Crystal & System & Method & Remark & Intrinsic coercive field from the path's steepest slope (forward) [MV/cm] & Intrinsic coercive field from the path's steepest slope (backward) [MV/cm] \\
\hline
polar orthorhombic (Pca21) ZrO2 with Mg on 3.12% of the cation sites and compensating vacancies on 1.56% of the O sites & (111) film at 0% biaxial strain, one quasi-random Zr31MgO63 cell, uniform polarization reversal with the polar and spacer layers swapping roles & r²SCAN & the same calculation in r2SCAN+rVV10 missed its lab check; real films switch at far lower fields & 9.1 & 6.6 \\
polar orthorhombic (Pca21) Hf0.5Zr0.5O2 with Y on 6.25% of the cation sites and compensating vacancies on 1.56% of the O sites & (111) film at 0% biaxial strain, one quasi-random Hf15Zr15Y2O63 cell, uniform polarization reversal with oxygen crossing the cation planes, through Pbcm & r²SCAN & the same calculation in r2SCAN+rVV10 missed its lab check; real films switch at far lower fields & 18.1 & 17.3 \\
Gd-doped polar orthorhombic Hf0.5Zr0.5O2 (Pca2₁) with Gd on 6.25% of cation sites and charge-compensating vacancies on 1.56% of O sites & (111) film at -2% biaxial strain, one quasi-random Hf15Zr15Gd2O63 cell, uniform polarization reversal with the polar and spacer layers swapping roles & r²SCAN+rVV10 & this method missed its lab check; real films switch at far lower fields & 8.2 & 6.8 \\
wurtzite AlN with Mg on 8.33% of the cation sites and O on 8.33% of the anion sites & stress-free, one quasi-random Al44Mg4N44O4 cell, uniform polarization reversal through the layered hexagonal structure & r²SCAN+rVV10 & this method missed its lab check; real films switch at far lower fields & 27.0 & 27.1 \\
(B, Lu)-codoped w-AlN with B on 8.33% and Lu on 8.33% of cation sites & stress-free, one quasi-random Al40B4Lu4N48 cell, uniform polarization reversal through the layered hexagonal structure & GGA-PBEsol & the same calculation in r2SCAN+rVV10 missed its lab check; real films switch at far lower fields & 26.4 & 28.5 \\
Gd-doped polar orthorhombic ZrO2 (Pca2₁) with Gd on 6.25% of cation sites and charge-compensating vacancies on 1.56% of O sites & (001) film at +2% biaxial strain, one quasi-random Zr30Gd2O63 cell, uniform polarization reversal with oxygen crossing the cation planes, through Pbcm & GGA-PBEsol & the same calculation in r2SCAN+rVV10 missed its lab check; real films switch at far lower fields & 15.6 & 14.4 \\
vacancy-compensated 12.5 cation% Al-doped HfO2 in the polar Pca21 structure (3.12% of O sites vacant, layer-by-layer dopant filling of adjoining cation planes stacked along a) & stress-free, Hf28Al4O62 cell, uniform polarization reversal through the tetragonal structure & r²SCAN+rVV10 & this method missed its lab check; the tetragonal structure is distorted; real films switch at far lower fields & 19.6 & 36.2 \\
HfO2 (Pca2₁) doped with Ti at 25% of the cation sublattice & stress-free, one quasi-random Hf24Ti8O64 cell, uniform polarization reversal with the polar and spacer layers swapping roles & DFT-LDA & the same calculation in r2SCAN+rVV10 missed its lab check; real films switch at far lower fields & 10.2 & 11.1 \\
polar orthorhombic (Pca21) ZrO2 with La on 6.25% of the cation sites and Ta on 6.25% of the cation sites & stress-free, one quasi-random Zr28La2Ta2O64 cell, uniform polarization reversal through the tetragonal structure & r²SCAN+rVV10 & this method missed its lab check; probably an upper bound; real films switch at far lower fields & 9.3 & 7.7 \\
wurtzite GaN with Sc on 8.33% of the cation sites & (0001) film at -2% biaxial strain, one quasi-random Ga44Sc4N48 cell, uniform polarization reversal through the layered hexagonal structure & GGA-PBEsol & the same calculation in r2SCAN+rVV10 missed its lab check; real films switch at far lower fields & 47.4 & 47.0 \\
polar orthorhombic (Pca21) Hf0.5Zr0.5O2 with Ti on 6.25% of the cation sites & (001) film at +2% biaxial strain, one quasi-random Hf15Zr15Ti2O64 cell, uniform polarization reversal with the polar and spacer layers swapping roles & DFT-LDA & the same calculation in r2SCAN+rVV10 missed its lab check; real films switch at far lower fields & 31.0 & 34.6 \\
polar o-ZrO2 co-doped with cation-site La (12.5%) and anion-site F (6.25%) & stress-free, one quasi-random Zr28La4O60F4 cell, uniform polarization reversal through the tetragonal structure & GGA-PBEsol & the same calculation in r2SCAN+rVV10 missed its lab check; real films switch at far lower fields & 7.9 & 3.6 \\
Co-doped polar orthorhombic HfO2 (Pca2₁) with Co on 6.25% of cation sites and charge-compensating vacancies on 3.12% of O sites & stress-free, one quasi-random Hf30Co2O62 cell, uniform polarization reversal with the polar and spacer layers swapping roles & DFT-LDA & the same calculation in r2SCAN+rVV10 missed its lab check; real films switch at far lower fields & 12.6 & 8.4 \\
polar orthorhombic (Pca21) HfO2 with In on 6.25% of the cation sites and Nb on 6.25% of the cation sites & stress-free, one quasi-random Hf28In2Nb2O64 cell, uniform polarization reversal with the polar and spacer layers swapping roles & r²SCAN & the same calculation in r2SCAN+rVV10 missed its lab check; real films switch at far lower fields & 18.8 & 18.0 \\
polar o-HfO2 co-doped with cation-site La (12.5%) and anion-site F (6.25%) & stress-free, one quasi-random Hf28La4O60F4 cell, uniform polarization reversal through the tetragonal structure & r²SCAN+rVV10 & this method missed its lab check; the tetragonal structure is distorted; real films switch at far lower fields & 16.0 & 10.3 \\
w-ZnO:Mg with Mg at 16.7% of cation sites & (0001) film at -1% biaxial strain, one quasi-random Zn40Mg8O48 cell, uniform polarization reversal through the layered hexagonal structure & DFT-LDA & the same calculation in r2SCAN+rVV10 missed its lab check; real films switch at far lower fields & 33.6 & 33.4 \\
polar orthorhombic (Pca21) Hf0.5Zr0.5O2 with Ti on 3.12% of the cation sites & stress-free, one quasi-random Zr16Hf15TiO64 cell, uniform polarization reversal with the polar and spacer layers swapping roles & DFT-LDA & the same calculation in r2SCAN+rVV10 missed its lab check; another path to the same state is lower; real films switch at far lower fields & 20.6 & 20.4 \\
polar o-HfO2 co-doped with cation-site Nb (3.12%) and anion-site N (1.56%) & stress-free, one quasi-random Hf31NbO63N cell, uniform polarization reversal through the tetragonal structure & r²SCAN+rVV10 & this method missed its lab check; real films switch at far lower fields & 18.6 & 20.7 \\
w-Al0.75Sc0.25N:Lu with Lu at 12.5% of cation sites & stress-free, one quasi-random Al30Sc12Lu6N48 cell, uniform polarization reversal through the layered hexagonal structure & GGA-PBEsol & the same calculation in r2SCAN+rVV10 missed its lab check; real films switch at far lower fields & 9.8 & 9.6 \\
w-GaN:In with In at 4.17% of cation sites & stress-free, one quasi-random Ga46In2N48 cell, uniform polarization reversal through the layered hexagonal structure & GGA-PBEsol & the same calculation in r2SCAN+rVV10 missed its lab check; real films switch at far lower fields & 38.7 & 38.7 \\
polar orthorhombic (Pca21) Hf0.5Zr0.5O2 with Ga on 6.25% of the cation sites and compensating vacancies on 1.56% of the O sites & (001) film at -3% biaxial strain, one quasi-random Hf15Zr15Ga2O63 cell, uniform polarization reversal with the polar and spacer layers swapping roles & r²SCAN+rVV10 & this method missed its lab check; real films switch at far lower fields & 9.7 & 7.8 \\
wurtzite AlN with Y on 16.7% of the cation sites & (0001) film at -2% biaxial strain, one quasi-random Al40Y8N48 cell, uniform polarization reversal through the layered hexagonal structure & DFT-LDA & the same calculation in r2SCAN+rVV10 missed its lab check; real films switch at far lower fields & 41.1 & 40.6 \\
w-Zn0.67Mg0.33O with 2.08% Ge and 2.08% compensating vacancies on the cation sublattice & stress-free, one quasi-random Zn30Mg16GeO48 cell, uniform polarization reversal through the layered hexagonal structure & DFT-LDA & the same calculation in r2SCAN+rVV10 missed its lab check; real films switch at far lower fields & 11.1 & 7.7 \\
Ba-doped polar orthorhombic HfO2 (Pca2₁) with Ba on 3.12% of cation sites and charge-compensating vacancies on 1.56% of O sites & (111) film at -2% biaxial strain, one quasi-random Hf31BaO63 cell, uniform polarization reversal with the polar and spacer layers swapping roles & r²SCAN & the same calculation in r2SCAN+rVV10 missed its lab check; real films switch at far lower fields & 17.8 & 10.4 \\
Sr-doped polar orthorhombic HfO2 (Pca2₁) with Sr on 3.12% of cation sites and charge-compensating vacancies on 1.56% of O sites & stress-free, one quasi-random Hf31SrO63 cell, uniform polarization reversal with oxygen crossing the cation planes, through Pbcm & DFT-LDA & the same calculation in r2SCAN+rVV10 missed its lab check; real films switch at far lower fields & 18.9 & 18.9 \\
HfO2 (Pca2₁) doped with Ce at 6.25% of the cation sublattice & (111) film at 0% biaxial strain, one quasi-random Hf30Ce2O64 cell, uniform polarization reversal with oxygen crossing the cation planes, through Pbcm & r²SCAN & the same calculation in r2SCAN+rVV10 missed its lab check; real films switch at far lower fields & 18.0 & 18.1 \\
Hf0.5Zr0.5O2 (Pca2₁) doped with Ce at 6.25% of the cation sublattice & (111) film at -3% biaxial strain, one quasi-random Hf15Zr15Ce2O64 cell, uniform polarization reversal through the tetragonal structure & GGA-PBEsol & the same calculation in r2SCAN+rVV10 missed its lab check; real films switch at far lower fields & 12.9 & 7.7 \\
wurtzite AlN with Mg on 25% of the cation sites and Ta on 12.5% of the cation sites & (0001) film at +3% biaxial strain, one quasi-random Al30Mg12Ta6N48 cell, uniform polarization reversal through the layered hexagonal structure & DFT-LDA & the same calculation in r2SCAN+rVV10 missed its lab check; real films switch at far lower fields & 3.0 & 2.3 \\
polar orthorhombic (Pca21) HfO2 with Cd on 3.12% of the cation sites and compensating vacancies on 1.56% of the O sites & stress-free, one quasi-random Hf31CdO63 cell, uniform polarization reversal with the polar and spacer layers swapping roles & r²SCAN+rVV10 & this method missed its lab check; another path to the same state is lower; real films switch at far lower fields & 18.2 & 16.6 \\
polar orthorhombic (Pca2_1) HfO2, La on 3.12% of cation sites, Gd on 3.12% of cation sites, compensating O vacancies on 1.56% of O sites & stress-free, one quasi-random Hf30LaGdO63 cell, uniform polarization reversal through the tetragonal structure & r²SCAN & the same calculation in r2SCAN+rVV10 missed its lab check; the tetragonal structure is distorted; real films switch at far lower fields & 16.4 & 12.1 \\
wurtzite AlN doped with La (16.7% of all cation sites), with the dopants filling adjacent c-planes in sequence & stress-free, Al40La8N48 cell, uniform polarization reversal through the layered hexagonal structure & DFT-LDA & the same calculation in r2SCAN+rVV10 missed its lab check; real films switch at far lower fields & 32.3 & 32.2 \\
wurtzite GaN with Ca on 4.17% of the cation sites and Si on 4.17% of the cation sites & stress-free, one quasi-random Ga44Ca2Si2N48 cell, uniform polarization reversal through the layered hexagonal structure & DFT-LDA & the same calculation in r2SCAN+rVV10 missed its lab check; real films switch at far lower fields & 42.6 & 42.7 \\